FeRhCu (P4/nmm, #129), on the lattice of FeRhPd / SCAN+rVV10 / total magnetic moment per atom: 1.07 μB/atom